1. (100) AgBr2I surface (C2/m), 11.0 Å slab: sX-LDA electron affinity 5.3 eV
2. Ge2Si (Pmm2): r2SCAN lattice constant a 3.951 Å, b-axis lattice constant 3.956 Å, unit cell dimension c 16.75 Å
3. (100) GeNi3Se4 surface (I-42m), 10.7 Å slab: MACE-MPA-0 (machine-learned potential) γ_surf 0.6 J/m^2
4. BaIr (Pnma): r2SCAN (remark: doubtful) lattice constant a 9.046 Å, unit cell dimension c 5.873 Å
5. AgAlCd2S4 (I-42m): PBEsol mass per unit volume 4.465 g/cm³, nearest-neighbor distance averaged over all atoms 2.361 Å, lattice constant a 5.736 Å, unit cell dimension c 11.03 Å, average bond length from Cd to its 4 closest atoms 2.520 Å
6. zinc telluride (F-43m), Rh_Zn, sublattice concentration 1/16: r2SCAN ΔE_sub 1.9 eV
7. Al2O6SnZn (R3): HSE06 calculated widest band gap in the vicinity of the Fermi level 4.640 eV, calculated HOMO-LUMO gap 4.640 eV
8. (100) ordered In0.6Ga0.4P0.2Sb0.8 surface (Imm2), 8.8 Å slab: WC calculated E_g^dir 0.580 eV
9. (010) ordered Hf0.5Zr0.5Ge surface (Pmc2_1), 10.7 Å slab: r2SCAN+SOC (remark: doubtful: it includes the strain energy of another functional's geometry) γ_surf 2.2 J/m^2
10. Br2INa (P6_3/mmc): HSE06 calculated widest band gap in the vicinity of the Fermi level 2.200 eV, calculated HOMO-LUMO gap 2.200 eV
11. AlAsIn6P6 (P1), S_P (site 4 of 6), sublattice concentration 1/12: r2SCAN+rVV10 (remark: doubtful) ΔE_sub 0.3 eV
12. (001) AgF4Pd surface (P2_1/c), 8.4 Å slab: HSE06 E_vac − E_F 7.7 eV